| compound | symmetry | system | theory | remark | mean electron mass [m_e] |
|---|---|---|---|---|---|
| TiMoTaO<sub>6</sub> | P-31c, trigonal | - | DFT (r2SCAN) | - | 0.80 |
| MgAg<sub>2</sub>SnS<sub>4</sub> | I-42m, tetragonal | - | DFT (r2SCAN) | - | 0.20 |
| Au2SO3 | P21/c | - | DFT (r2SCAN) | doubtful | 1.23 |
| LaBiCu<sub>2</sub>O<sub>4</sub> | P-3m1, trigonal | on the lattice of LaYCu2O4 | DFT-PBEsol | - | 0.76 |
| ordered Mg<sub>0.5</sub>Zn<sub>0.5</sub>S | Pmc2<sub>1</sub>, orthorhombic | -3.6% uniaxial strain along [010] | hybrid DFT (HSE06) | - | 0.24 |
| LuBiO<sub>4</sub> | I4<sub>1</sub>/a, tetragonal | - | DFT-PBEsol | - | 0.24 |
| Ba3As2O8 | R-3m | - | hybrid DFT (HSE06) | - | 0.40 |
| InGa7Se5S3 | P3m1 | - | r2SCAN+D3(BJ) | - | 0.19 |
| SrSiO3 | Pm-3m | -0.5% biaxial strain in the (001) plane | DFT-PBEsol | - | 0.33 |
| As<sub>4</sub>SO<sub>7</sub> | P-1, triclinic | at 4.5 GPa | rev-vdW-DF2 | - | 1.51 |
| Cs<sub>2</sub>PtC<sub>6</sub>N<sub>6</sub> | P-31m, trigonal | - | DFT (r2SCAN) | doubtful | 5.49 |
| Li4Ba2SrCaP4 | C2/m | +1.5% uniaxial strain along [100] | DFT-PBEsol | doubtful | 0.46 |